Simulation summary

When the D022 Al3Nb(112) / 7 atomic planes of N-terminated rock-salt TiN(111) / D022 Al3Nb(112) junction (stacking sequence from the bottom, 3:10:3 surface-cell match, coherency strain at most 3.1%, relative azimuthal rotation of close-packed rows between neighbours 28° then 28°, untwinned leads of identical orientation) is calculated with RPBE (remark: the same calculation in r2SCAN missed its lab check; an idealized interface; a lower structure may exist), the W_a, TiN/overlying Al₃Nb interface is 2.49 J/m2.
When the initial uptake of tetraisopropoxohafnium after the inhibitor bis(dimethylamino)dimethylsilane (100 Pa; a full layer wherever it stays) on bare Cu(111) versus amorphous SiO2 with 4.1 OH per nm² (precursor at 10 Pa) is calculated with transition-state theory on r2SCAN+rVV10 (no better than guessing on published processes) (remark: this method missed its lab check on sticking probabilities; first steps on ideal surfaces, not a film's selectivity; one patch of a glass that a learned potential made; the slab has a lower form; this approach missed its lab check on selectivity; uptake on Cu(111) may be too high; uptake on SiO2 may be too high), the log10 of the ratio of the uptake rate on Cu(111) to that on SiO₂ at 150 °C is 6.7, the log10 of the ratio of the uptake rate on Cu(111) to that on SiO₂ at 250 °C is 7.1 and the log10 of the ratio of the uptake rate on Cu(111) to that on SiO₂ at 350 °C is 7.3.
When the gas-phase silylation reaction BCl₃ + SiH₂Cl₂ → BCl₂SiHCl₂ + HCl is calculated with ωB97M-V//ωB97X-D3(BJ) (remark: not checked against measurements), the ΔH_rxn at 298 K is 92.7 kJ mol⁻¹, the reaction Gibbs energy Δ_rG at 100 °C and 1 bar is 91.0 kJ mol⁻¹, the reaction Gibbs energy Δ_rG at 200 °C and 1 bar is 91.2 kJ mol⁻¹, the reaction Gibbs energy Δ_rG at 300 °C and 1 bar is 91.3 kJ mol⁻¹ and the reaction Gibbs energy Δ_rG at 400 °C and 1 bar is 91.5 kJ mol⁻¹.
When AlN (wurtzite), Mg content 8.33% and Hf content 8.33% of cation sites ((0001) thin film under -3% biaxial strain, one quasirandom Al₄₀Mg₄Hf₄N₄₈ supercell) is calculated with LDA (remark: the same calculation in r2SCAN+rVV10 missed its lab check), the ion-clamped dielectric constant perpendicular to c is 4.79 and the ion-clamped dielectric constant parallel to c is 5.10.
When a Ga atom (bonded to 4 O; 3.65 Å from the defect) at interstitial H (charge -1; as a hydroxyl; nearest metals Ga at 2.5 Å, Zn at 2.7 Å, In at 3.0 Å, In at 3.2 Å and Zn at 3.6 Å) in amorphous InGaZnO₄ is calculated with r2SCAN (remark: such values missed their lab check; a learned potential made the glass; metals trap two of the electrons, and in HSE06 such forms are almost never as stable as charge +1; includes a lasting rearrangement of the glass), the ⁷¹Ga QCC (C_Q) is -9.3 MHz and the quadrupolar asymmetry parameter η_Q is 0.79.
When the Mo-N pair (Mo on Al's site and interstitial N) in Al [Fm-3m] (108-site supercell, 2.12 Å apart, sharing no host neighbours, N beside 3 Al) is calculated with r2SCAN, the closest N-Al contact is 1.82 angstrom.
When a Ga atom (bonded to 4 O; 3.83 Å from the defect) at an O vacancy holding two H (charge +2; as one H on metal and a hydroxyl; the missing O was bonded to 2 Ga and 1 Zn; nearest metals Ga at 1.8 Å, Ga at 1.9 Å, Zn at 2.3 Å, Zn at 2.7 Å and Zn at 3.6 Å) in amorphous Ga-Zn oxide (Ga:Zn = 1:2) is calculated with HSE06 on r2SCAN geometries (remark: such values missed their lab check; a learned potential made the glass), the ⁷¹Ga QCC (C_Q) is 9.7 MHz.
When breakdown of Al(CH₃)₂Cl already adsorbed on Al/Ir-terminated IrAl(110) into Al(CH₃)Cl* and CH₃* is calculated with rev-vdW-DF2 (remark: this method missed its lab check; only an estimate, as no saddle converged), the barrier height from the adsorbed reactant to the transition state is 0.16 eV and the energy of the activated complex relative to the reactant in the gas phase is -1.77 eV.
We ran optB88-vdW//rev-vdW-DF2 on the reaction SiCl3N(CH3)2* → N(CH3)2* + SiCl3* on Ni/Si-terminated NiSi(111) (remark: not checked against measurements) and found that its ΔE of reaction with adsorbates at infinite separation is -1.10 eV.
We ran ωB97M-V without VV10//ωB97X-D3(BJ) on gaseous RhF (name: rhodium monofluoride) (remark: not checked against measurements) and found that its mean static electronic polarizability volume α′ is 4.32 Å³.
When a Fe interstitial (Feᵢ) in 4H-silicon carbide (at the energy minimum of the migration path) is calculated with r2SCAN (remark: a rival form or path lies close; the supercell may bias an open shell's anisotropy; not checked against measurements), the minimum eigenvalue of the elastic dipole tensor P(q = +2), electron chemical potential at the VBM (positive for a defect that expands the host) is -1.1 eV, the intermediate principal double-force moment of the defect (elastic dipole, positive = expansive), charge +2, Fermi level at the top of the valence band is 12.3 eV and the largest principal value of the elastic dipole tensor in charge state +2 with the Fermi level at the VBM (positive for lattice expansion) is 12.3 eV.
We ran HISS on the Si vacancy (V_Si) in zinc-blende Si₀.₅Ge₀.₅ (chemically ordered alloy, total spin moment of 2 μ_B in the 0 charge state and 3 μ_B in the -1 charge state, with the 0 state in a metastable geometry) (remark: the spin is unsure; this method missed its lab check) and found that its acceptor ionization energy (0/−) is 0.53 eV and its (0/−) thermodynamic transition level below the conduction band edge is 0.82 eV.
We ran optB88-vdW//rev-vdW-DF2 on CCO* → C2* + O* on Pt(111) (remark: the same calculation in rev-vdW-DF2 missed its lab check) and found that its barrier height from the adsorbed reactant to the transition state is 3.94 eV.
When w-Al₀.₆₇Sc₀.₃₃N:Lu with Lu at 2.08% of cation sites (stress-free, Al₃₁Sc₁₆LuN₄₈ SQS supercell, one configuration) is calculated with PBEsol, the stiffened longitudinal acoustic velocity along c is 8.16 km s⁻¹.
When gaseous Ta(O)H (name: hydridooxotantalum) is calculated with B2GP-PLYP-D3(BJ)//ωB97X-D3(BJ) (remark: not checked against measurements; spin-contaminated), the negative-ion vertical detachment energy is 1.23 eV.
We ran RPBE//r2SCAN+rVV10 on an inhibitor layer of butylamine (bound by BuNH2 → C4H10N* + ½ H2) on bare Ru(0001) (1.57 nm² cell) (remark: r2SCAN+rVV10 missed its lab check on layers' densities and losses) and found that its saturation density of molecules, until sites are exhausted or further molecules bind over 1.1 eV more weakly than the first is 2.5 molecules per nm².